amorphous ternary oxide containing indium and gallium in a mole ratio of 1 to 2, O atom (bonded to 3 Ga; 3.97 Å from the defect) at an O vacancy holding two H (charge +2; as one H on metal and a hydroxyl; the missing O was bonded to 2 Ga; nearest metals Ga at 1.8 Å, Ga at 2.0 Å, Ga at 2.7 Å, In at 3.3 Å and In at 3.5 Å)
functional: HSE06 on r2SCAN geometries
remark: such values missed their lab check; a learned potential made the glass
quadrupole coupling C_Q of ¹⁷O: 5.93 MHz

amorphous In-Ga oxide (In:Ga = 2:1), O atom (bonded to 3 In and 1 Ga; 3.40 Å from the defect) at interstitial H (charge +1; as a hydroxyl; nearest metals Ga at 2.4 Å, In at 2.6 Å, Ga at 2.9 Å, In at 2.9 Å and In at 3.1 Å)
functional: HSE06 on r2SCAN geometries
remark: such values missed their lab check; a learned potential made the glass
quadrupole coupling C_Q of ¹⁷O: -0.95 MHz

amorphous indium gallium zinc oxide with an atomic ratio of In:Ga:Zn = 2:3:1, O atom (bonded to 1 In and 2 Ga; 3.66 Å from the defect) at an O vacancy holding two H (charge 0; as two H on metals; the missing O was bonded to 1 In and 2 Ga; nearest metals In at 1.9 Å, Ga at 2.0 Å, Ga at 2.5 Å, Ga at 3.2 Å and Ga at 3.6 Å)
functional: HSE06 on r2SCAN geometries
remark: such values missed their lab check; a learned potential made the glass; includes a lasting rearrangement of the glass
quadrupole coupling C_Q of ¹⁷O: 4.98 MHz

amorphous ternary oxide containing gallium and zinc in a mole ratio of 2 to 1, O atom (bonded to 2 Ga and 1 Zn at 1.81 to 2.07 Å), quenched structure 4, no defects
functional: r2SCAN with semicore states
remark: such values missed their lab check; a learned potential made the glass
quadrupole coupling C_Q of ¹⁷O: 5.35 MHz

amorphous ternary oxide containing gallium and zinc in a mole ratio of 5 to 1, O atom (bonded to 3 Ga; 2.73 Å from the defect) at an O vacancy holding one H (charge +1; as H on metal; the missing O was bonded to 3 Ga; nearest metals Ga at 1.8 Å, Ga at 1.8 Å, Ga at 2.0 Å, Zn at 2.9 Å and Ga at 3.0 Å)
functional: DFT (r2SCAN)
remark: such values missed their lab check; a learned potential made the glass
quadrupole coupling C_Q of ¹⁷O: 4.28 MHz
field-gradient asymmetry η: 0.58

amorphous indium gallium zinc oxide with an atomic ratio of In:Ga:Zn = 1:3:2, O atom (bonded to 2 Ga and 1 Zn; to 1 In, 2 Ga and 1 Zn without the defect; 3.48 Å from the defect) at an O vacancy (charge 0; the missing O was bonded to 2 In, 1 Ga and 1 Zn; nearest metals In at 1.8 Å, Zn at 1.9 Å, In at 2.3 Å, Zn at 3.2 Å and Ga at 3.2 Å)
functional: HSE06 on r2SCAN geometries
remark: such values missed their lab check; a learned potential made the glass; includes a lasting rearrangement of the glass
quadrupole coupling C_Q of ¹⁷O: 4.24 MHz

amorphous ternary oxide containing gallium and zinc in a mole ratio of 1 to 2, O atom (bonded to 4 Zn; 3.63 Å from the defect) at an O vacancy (charge +2; the missing O was bonded to 1 Ga and 3 Zn; nearest metals Zn at 2.5 Å, Zn at 2.7 Å, Zn at 2.8 Å, Zn at 2.9 Å and Ga at 3.0 Å)
functional: HSE06 on r2SCAN geometries
remark: such values missed their lab check; a learned potential made the glass; includes a lasting rearrangement of the glass
quadrupole coupling C_Q of ¹⁷O: 1.72 MHz

amorphous In-Zn oxide (In:Zn = 1:1), O atom (bonded to 3 In and 1 Zn at 1.99 to 2.22 Å), defect-free, quenched sample 7
functional: LAK on r2SCAN geometries
remark: such values missed their lab check; a learned potential made the glass
quadrupole coupling C_Q of ¹⁷O: -1.91 MHz

amorphous ternary oxide containing indium and gallium in a mole ratio of 1 to 5, O atom (bonded to 3 Ga; 3.64 Å from the defect) at an O vacancy (charge 0; the missing O was bonded to 4 Ga; nearest metals Ga at 1.5 Å, Ga at 2.0 Å, Ga at 2.3 Å, Ga at 2.4 Å and Ga at 3.3 Å)
functional: DFT (r2SCAN)
remark: such values missed their lab check; a learned potential made the glass
quadrupole coupling C_Q of ¹⁷O: 4.22 MHz
field-gradient asymmetry η: 0.58

amorphous InGaZnO4 cooled from the melt at 270 K/ps, O atom (bonded to 1 Ga and 3 Zn; 2.44 Å from the defect) at interstitial H (charge +1; as a hydroxyl; nearest metals Zn at 2.3 Å, Zn at 2.6 Å, In at 2.7 Å, Ga at 2.7 Å and Zn at 2.7 Å)
functional: DFT (r2SCAN)
remark: such values missed their lab check; a learned potential made the glass; the sign means little, as η is near 1
quadrupole coupling C_Q of ¹⁷O: -1.56 MHz
field-gradient asymmetry η: 0.92

amorphous ternary oxide containing indium and zinc in a mole ratio of 1 to 3, O atom (bonded to 1 In and 3 Zn; 3.40 Å from the defect) at an O vacancy with one H 3.0 Å away (charge -1; as H on metal; the missing O was bonded to 1 In and 3 Zn; the metals nearest to the vacant site are Zn at 1.4 Å, Zn at 1.5 Å, In at 2.1 Å, Zn at 2.5 Å and Zn at 3.2 Å)
functional: DFT (r2SCAN)
remark: such values missed their lab check; a learned potential made the glass; it may ionize in a larger cell; metals trap two of the electrons, and in HSE06 such forms are almost never as stable as charge +1
quadrupole coupling C_Q of ¹⁷O: -1.36 MHz
field-gradient asymmetry η: 0.84

amorphous indium gallium zinc oxide with an atomic ratio of In:Ga:Zn = 3:2:1, O atom (bonded to 2 In and 2 Zn; 3.01 Å from the defect) at interstitial H (charge -1; as a hydroxyl; nearest metals Ga at 2.5 Å, In at 2.6 Å, Zn at 2.6 Å, Zn at 3.0 Å and In at 3.1 Å)
functional: HSE06 on r2SCAN geometries
remark: such values missed their lab check; a learned potential made the glass; it may ionize in a larger cell; metals trap two of the electrons, and in HSE06 such forms are almost never as stable as charge +1; includes a lasting rearrangement of the glass; the sign means little, as η is near 1
quadrupole coupling C_Q of ¹⁷O: -2.48 MHz